When ScVSn (space group P4/nmm, No. 129) is calculated with r²SCAN, the calculated bandgap energy is 0.00 eV.

We ran r²SCAN on ScZr2Ga9 (space group P4/mmm, No. 123) and found that its wavelength of the reflectance dip is 620 nm and its R at the reflectance dip is 56 %.

We ran HSE on CmB4O8 (space group C2/c, No. 15) and found that its calculated bandgap energy is 0.00 eV.

When Cs3AuSi4 (space group Pmmn) is calculated with r²SCAN + spin-orbit coupling, the valence-band spin splitting Δv is 0.00 meV, the valence-band spin-splitting coefficient α is 0.00 eV Å, the magnitude of the conduction-band spin splitting is 0.00 meV and the spin-splitting parameter α of the conduction band is 0.00 eV Å.

We ran r²SCAN+U shifted to the HSE06 gap on Cu3Ni(OH)6Br2 (space group R-3m, No. 166) and found that its energy at which direct absorption first reaches 1 per micrometre is 3.43 eV, its calculated excess of the optical onset over the energy gap is 0.09 eV, its energy at which direct absorption first reaches 10 per micrometre is 3.76 eV, its linear absorption coefficient (direct transitions, 589 nm) is 0.00 per μm and its maximum theoretical PV efficiency for a 0.5-micrometer-thick absorber (direct absorption only) is 1.5 %.

We ran r²SCAN+rVV10 on Ba2CaSb2 (space group Ibam, No. 72) and found that its distance to the convex hull is 30 meV/atom, its cohesive energy (E_coh) is 3.71 eV per atom, its volumetric mass density is 4.46 g/cm3 and its SOC-corrected formation energy is -1.262 eV per atom.

We ran r²SCAN on K3Tl3ZrO8 (space group R-3m, No. 166) and found that its average volume per atom is 16.5 Å^3/atom.

When Y3ZnSi2 (space group Pnma, No. 62) is calculated with r²SCAN, the average Bader volume of Y is 17.6 Å^3, the average Bader volume of Zn is 20.8 Å^3 and the average Bader volume of Si is 31.3 Å^3.